First-principles data

rev-vdW-DF2 with spin-orbit coupling gives an 8-layer stack of WSe2 in AbA BcB CaC AbA BcB CaC AbA BcB stacking (sites lettered from the bottom, anions in capitals) (remark: not checked against measurements) a layer-projected weight of the valence band maximum (VBM) on layer 6 from the bottom of 0.00 %, a layer-projected weight of the valence band maximum (VBM) on layer 7 from the bottom of 1 %, a layer-projected weight of the valence band maximum (VBM) on layer 8 from the bottom of 99 %, an energy of the conduction band bottom at 0.56 of the Γ-to-K line with the top-side vacuum level set to zero of -4.409 eV, a projected weight of the lowest-energy conduction band state on layer 1 from the bottom of 27 % and a projected weight of the lowest-energy conduction band state on layer 2 from the bottom of 38 %.